First-principles data

According to PBE+D3(BJ)+U, a sheet of CuSnO2 (+2% uniaxial strain along a shortest lattice vector) has a uniaxial membrane stress (negative in compression) of 1.006 N/m.